HfSiO4 (space group I41/amd), vacancy of O, charge -1, spin 1/2, about Cs symmetry, nucleus: O with 1 Si at 1.62 Å and 2 Hf at 2.10 to 2.24 Å, 2.24 Å from the atom with the most spin, mean of 2 alike
functional: hybrid DFT (HSE06)
remark: this charge is never the stable one
l = 1 component of the spin population in the atom's PAW sphere: 0.015 electrons

AlH2I(ads) → AlH2(ads) + I(ads) on CoAl(110) with mixed Al/Co termination
functional: rev-vdW-DF2
remark: this method missed its lab check; the saddle is mainly another motion than the bond's breaking
transition-state energy relative to the adsorbed reactant: 0.87 eV
apparent activation energy relative to the gas-phase reactant: -2.75 eV